Calculated properties

r²SCAN+rVV10 run on clean TiN(100) surface, reaction Ru(dmbd)(CO)3 → Ru(CO)3* + dmbd* (Ru(dmbd)(CO)3 = tricarbonyl(2,3-dimethylbutadiene)ruthenium) at a full inhibitor layer of butanethiol (bound by BuSH → C4H9S* + ½ H2; 5.6 per nm²), 1.78 nm² periodic slab model (remark: not checked against measurements; from a constrained structure, not a true saddle; the inhibitors move aside, over an unknown barrier; the reference layer relaxed to a lower form) finished: ETS relative to the separated reactants = 5.93 eV, transition-state energy difference between the inhibited and uninhibited surfaces (inhibited − uninhibited, each at its best site) = 6.99 eV
rev-vdW-DF2//r²SCAN+rVV10 run on a-WO₃ surface (4.1 OH nm⁻²) representing the native oxide of tungsten, (cyclopentadienyl)trimethoxohafnium adsorbed, 1.46 nm² periodic slab model (remark: not checked against measurements; a structure isn't fully relaxed; one patch of a glass that a learned potential made; the adsorbed molecule has a nearly broken bond) finished: adsorption energy for molecular (undissociated) adsorption, negative if favourable = -1.64 eV
RPBE + harmonic transition-state theory on rescaled rev-vdW-DF2 geometries and vibrations run on inward diffusion of O at the W(110) surface, 1.8 O atoms/nm², from its most stable site on the surface to that 2.15 to 4.3 Å deep finished: decadic logarithm of the 200 °C rate coefficient in s⁻¹ = -46.5, decadic logarithm of the 300 °C rate coefficient in s⁻¹ = -36.2, decadic logarithm of the 400 °C rate coefficient in s⁻¹ = -28.9
transition-state theory on ωB97M-V//r²SCAN+rVV10 run on non-crystalline Al₂O₃ with 7.2 surface OH groups per square nanometer, H2 adsorbed on a full inhibitor layer of bis(dimethylamino)dimethylsilane (bound by SiMe2(NMe2)2 + H* → SiC4H12N* + C2H7N; 1.8 per nm²), 1.11 nm² supercell, gas pressure 10 Pa (remark: r2SCAN+rVV10 missed its lab check on layers' densities and losses; one patch of a glass that a learned potential made; the slab has a lower form) finished: lg θeq for molecular adsorption at 250 °C, with no reactions considered = -8.5
r²SCAN run on amorphous InGaZnO4 (cooled at 3 K/ps), O atom (bonded to 1 In, 1 Ga and 2 Zn; to 1 In and 3 Zn without the defect; 1.83 Å from the defect) at an O vacancy (charge 0; the missing O was bonded to 1 In, 1 Ga and 1 Zn; nearest metals In at 1.7 Å, Zn at 2.0 Å, Ga at 2.1 Å, Zn at 2.8 Å and Ga at 3.1 Å) (remark: not checked against measurements; a learned potential made the glass; it may ionize in a larger cell; with the core hole its sign may differ) finished: initial-state O 1s core-level binding energy shift relative to the O average in the defect-free film = -0.24 eV, change in the atom's initial-state O 1s binding energy on introducing the defect = -0.04 eV
rev-vdW-DF2 run on C₂H₆/RuSi(110) (CsCl-type, Ru/Si-terminated) (remark: this method missed its lab check on binding energies) finished: Gibbs free energy change on adsorption (harmonic) at 200 °C and 10 Pa = 0.73 eV, Gibbs free energy change on adsorption (harmonic) at 300 °C and 10 Pa = 0.92 eV, Gibbs free energy change on adsorption (harmonic) at 400 °C and 10 Pa = 1.11 eV
HISS run on c-Si, Ca in an interstitial position, net spin moment: 0 μB for charge +2, 1 μB for charge +1 (remark: such barriers missed their lab check, and real ones can be far lower) finished: Marcus barrier for electron capture in charge state +2 = 0.64 eV
ωB97M-V//PBE0-D3(BJ) run on gas-phase reaction CuCp + H2O → Cu(OH) + CpH (remark: not checked against measurements) finished: reaction enthalpy change, ΔH_rxn (298 K) = 71.9 kJ mol⁻¹, ΔGr at 298 K and 1 bar = 64 kJ mol⁻¹, ΔGr at 500 K and 1 bar = 59 kJ mol⁻¹, ΔGr at 700 K and 1 bar = 55 kJ mol⁻¹
r²SCAN run on an O vacancy near the interface of amorphous HfO2 on amorphous In2O3, 0.6 Å into the amorphous In2O3 from interface 1 (remark: one site in one model; shallow levels aren't counted; a lower structure may be missing) finished: most stable charge state over the full EF range of the a-In₂O₃ bandgap = 2 e
HSE06 run on monoclinic O₂Zr, vacant O site, charge +1, spin 1/2, on the O site with 3 Zr at a mean 2.09 Å, about C1 symmetry, nucleus: O with 3 Zr at 2.04 to 2.19 Å, 3.78 Å from the atom with the most spin finished: ¹⁷O A-tensor eigenvalue of smallest magnitude = -3.97 MHz, oxygen-17 hyperfine interaction tensor eigenvalue with the middle absolute value = -4.36 MHz, ¹⁷O HFC principal value Aii (greatest in magnitude) = -8.22 MHz, core correction A1c to the ¹⁷O Fermi-contact hyperfine coupling = 0.62 MHz
r²SCAN run on F at the coincidence-lattice interface between Ir(111) and Si-terminated 3C-SiC(111), 0.77 nm² of interface per solute atom, surface cell ratio 4:3, relative rotation 30°, residual SiC strain 1.9% / 1.9% (remark: not checked against measurements; an idealized interface, with no sites tried inside the SiC; the conductor would break within itself first) finished: solute segregation energy to the free Ir fracture surface relative to a substitutional site in bulk Ir (negative if bound) = -4.35 eV
r²SCAN with spin–orbit coupling + Boltzmann transport with a constant mean free path run on AgCa₂Pd₂ (space group No. 71), r2SCAN-optimized geometry with lattice parameters a < b < c (remark: the same calculation in r2SCAN missed its lab check) finished: Hall carrier concentration nH at 295 K (from the magnitude of the mean RH) = 1.96 ×10²² cm⁻³, 295 K Hall mobility per nm of MFP = 1.84 cm2/V·s
r²SCAN run on amorphous indium gallium zinc oxide with an atomic ratio of In:Ga:Zn = 2:1:1, Zn atom (bonded to 4 O at 1.92 to 2.04 Å), pristine, quenched model 4 (remark: such values missed their lab check; a learned potential made the glass) finished: nuclear quadrupole coupling constant C_Q of ⁶⁷Zn = -19.2 MHz, asymmetry ηQ of the quadrupole coupling tensor = 0.09
ωB97M-V//ωB97X-D3(BJ) run on gas-phase dissociative ionization e⁻ + TaCl4(StBu) → TaCl4⁺ + StBu + 2 e⁻ (remark: not checked against measurements) finished: thermochemical reaction threshold ΔE(0 K) = 9.84 eV
HSE06 run on 4H-SiC (space group P63mc), vacancy of C next to a vacancy of C, on the quasi-cubic site of C and the quasi-cubic site of C, net spin 0 μB at charge 0 and 1 μB at charge -1 (remark: from an extrapolated curve; such barriers missed their lab check, and real ones can be far lower) finished: classical electron capture barrier at charge 0 from the configuration coordinate diagram = 0.09 eV
RPBE run on D022 Al3Ti(112) / 2.4 O atoms per nm² / D022 Al3Ti(112) junction, aligned leads with parallel close-packed rows, layers given bottom to top (remark: the same calculation in r2SCAN missed its lab check; an idealized interface) finished: smallest work of separation among the possible fracture planes = 1.99 J m-2